DFT results

Q: What does GGA-PBE give for Cs2InBiBr5Cl in I4mm?
A: The volume is 42.0 Å³/atom.